Computed values

a-In-Ga-O (cation ratio In:Ga = 1:5), O atom (bonded to 1 In and 2 Ga at 1.86 to 2.13 Å), defect-free quenched configuration #8; r²SCAN with semicore states (remark: such values missed their lab check; a learned potential made the glass); ¹⁷O quadrupole coupling constant (C_Q) 3.81 MHz
a-In-Ga-O (cation ratio In:Ga = 3:1), O atom (bonded to 4 In; 3.77 Å from the defect) at interstitial H (charge -1; as a hydroxyl; nearest metals In at 2.5 Å, In at 2.6 Å, In at 2.8 Å, In at 3.0 Å and In at 3.3 Å); r2SCAN (remark: such values missed their lab check; a learned potential made the glass; it may ionize in a larger cell; metals trap two of the electrons, and in HSE06 such forms are almost never as stable as charge +1); ¹⁷O quadrupole coupling constant (C_Q) -2.37 MHz; EFG asymmetry parameter η 0.87
a-In-Zn-O (cation ratio In:Zn = 5:1), O atom (bonded to 3 In and 1 Zn; 3.44 Å from the defect) at interstitial H (charge +1; as a hydroxyl; nearest metals In at 2.6 Å, In at 2.7 Å, In at 2.8 Å, In at 2.9 Å and In at 3.0 Å); LAK on r²SCAN geometries (remark: such values missed their lab check; a learned potential made the glass); ¹⁷O quadrupole coupling constant (C_Q) 2.83 MHz
a-Ga-Zn-O (cation ratio Ga:Zn = 5:1), O atom (bonded to 1 Ga and 2 Zn at 1.85 to 1.97 Å), defect-free quenched configuration #6; r²SCAN with semicore states (remark: such values missed their lab check; a learned potential made the glass; the sign means little, as η is near 1); ¹⁷O quadrupole coupling constant (C_Q) 4.36 MHz
a-In-Zn-O (cation ratio In:Zn = 2:1), O atom (bonded to 1 In and 3 Zn at 1.90 to 2.18 Å), defect-free quenched configuration #4; LAK on r²SCAN geometries (remark: such values missed their lab check; a learned potential made the glass); ¹⁷O quadrupole coupling constant (C_Q) 1.74 MHz
am-Ga2O3, O atom (bonded to 3 Ga; 2.43 Å from the defect) at an O vacancy holding two H (charge +2; as one H on metal and a hydroxyl; the missing O was bonded to 3 Ga; nearest metals Ga at 1.9 Å, Ga at 2.3 Å, Ga at 2.5 Å, Ga at 2.7 Å and Ga at 2.9 Å); r2SCAN (remark: such values missed their lab check; a learned potential made the glass); ¹⁷O quadrupole coupling constant (C_Q) 4.99 MHz; EFG asymmetry parameter η 0.53
a-In-Zn-O (cation ratio In:Zn = 1:2), O atom (bonded to 2 In and 2 Zn; 3.71 Å from the defect) at an O vacancy (charge +2; the missing O was bonded to 2 In and 2 Zn; nearest metals Zn at 1.7 Å, In at 2.2 Å, In at 2.3 Å, Zn at 2.9 Å and Zn at 3.2 Å); HSE06 on r²SCAN geometries (remark: such values missed their lab check; a learned potential made the glass); ¹⁷O quadrupole coupling constant (C_Q) 1.79 MHz
amorphous In-Ga-Zn oxide (In:Ga:Zn = 10:1:1), O atom (bonded to 4 In; 3.28 Å from the defect) at an O vacancy with one H 2.5 Å away (charge -1; as H on metal; the missing O was bonded to 2 In and 1 Ga; the metals nearest to the vacant site are In at 1.4 Å, Ga at 1.6 Å, In at 2.2 Å, In at 3.2 Å and In at 3.5 Å); r2SCAN (remark: such values missed their lab check; a learned potential made the glass; metals trap two of the electrons, and in HSE06 such forms are almost never as stable as charge +1); ¹⁷O quadrupole coupling constant (C_Q) 0.80 MHz; EFG asymmetry parameter η 0.02
amorphous In-Ga oxide (In:Ga = 1:2), O atom (bonded to 1 In and 2 Ga at 1.88 to 2.21 Å), defect-free, quenched sample 6; LAK on r²SCAN geometries (remark: such values missed their lab check; a learned potential made the glass); ¹⁷O quadrupole coupling constant (C_Q) 5.87 MHz
amorphous In-Zn oxide (In:Zn = 1:3), O atom (bonded to 4 Zn; to 1 In and 3 Zn without the defect; 3.93 Å from the defect) at an O vacancy holding one H (charge -1; as H on metal; the missing O was bonded to 2 In and 2 Zn; nearest metals Zn at 2.1 Å, In at 2.2 Å, In at 2.3 Å, Zn at 2.8 Å and Zn at 3.0 Å); LAK on r²SCAN geometries (remark: such values missed their lab check; a learned potential made the glass; it may ionize in a larger cell; metals trap two of the electrons, and in HSE06 such forms are almost never as stable as charge +1); ¹⁷O quadrupole coupling constant (C_Q) -2.44 MHz
a-Ga-Zn-O (cation ratio Ga:Zn = 2:1), O atom (bonded to 2 Ga and 1 Zn; 3.95 Å from the defect) at an O vacancy (charge +2; the missing O was bonded to 2 Ga and 1 Zn; nearest metals Zn at 1.9 Å, Ga at 2.5 Å, Ga at 2.8 Å, Ga at 2.8 Å and Ga at 3.2 Å); r2SCAN (remark: such values missed their lab check; a learned potential made the glass); ¹⁷O quadrupole coupling constant (C_Q) 4.80 MHz; EFG asymmetry parameter η 0.79
amorphous indium gallium zinc oxide with an atomic ratio of In:Ga:Zn = 5:1:3, O atom (bonded to 4 In and 1 Zn at 2.14 to 2.51 Å), defect-free quenched configuration #6; LAK on r²SCAN geometries (remark: such values missed their lab check; a learned potential made the glass); ¹⁷O quadrupole coupling constant (C_Q) 3.04 MHz
amorphous indium gallium zinc oxide with an atomic ratio of In:Ga:Zn = 3:2:1, O atom (bonded to 2 In, 1 Ga and 1 Zn; 3.36 Å from the defect) at interstitial H (charge +1; as a hydroxyl; nearest metals Ga at 2.4 Å, Zn at 2.4 Å, Zn at 2.6 Å, In at 2.6 Å and In at 2.7 Å); LAK on r²SCAN geometries (remark: such values missed their lab check; a learned potential made the glass; the sign means little, as η is near 1); ¹⁷O quadrupole coupling constant (C_Q) 3.06 MHz
a-InGaZnO4 obtained at a quenching rate of 3 K ps⁻¹, O atom (bonded to 1 In, 1 Ga and 1 Zn; to 1 In, 1 Ga and 2 Zn without the defect; 3.56 Å from the defect) at interstitial H (charge +1; as a hydroxyl; nearest metals Zn at 2.3 Å, Zn at 2.4 Å, Zn at 2.5 Å, Ga at 2.6 Å and In at 2.9 Å); r2SCAN (remark: such values missed their lab check; a learned potential made the glass; includes a lasting rearrangement of the glass); ¹⁷O quadrupole coupling constant (C_Q) 4.55 MHz; EFG asymmetry parameter η 0.63
amorphous indium gallium zinc oxide with an atomic ratio of In:Ga:Zn = 3:1:1, O atom (bonded to 1 In and 2 Zn; 3.44 Å from the defect) at interstitial H (charge -1; as a hydroxyl; nearest metals Ga at 2.6 Å, Ga at 2.7 Å, In at 2.7 Å, In at 2.8 Å and In at 3.2 Å); r2SCAN (remark: such values missed their lab check; a learned potential made the glass; metals trap two of the electrons, and in HSE06 such forms are almost never as stable as charge +1); ¹⁷O quadrupole coupling constant (C_Q) 5.03 MHz; EFG asymmetry parameter η 0.45
amorphous indium gallium zinc oxide with an atomic ratio of In:Ga:Zn = 2:3:1, O atom (bonded to 1 In, 1 Ga and 1 Zn; 2.08 Å from the defect) at interstitial H (charge +1; as a hydroxyl; nearest metals Ga at 2.3 Å, Zn at 2.5 Å, In at 2.6 Å, Ga at 3.0 Å and In at 3.2 Å); HSE06 on r²SCAN geometries (remark: such values missed their lab check; a learned potential made the glass); ¹⁷O quadrupole coupling constant (C_Q) -4.48 MHz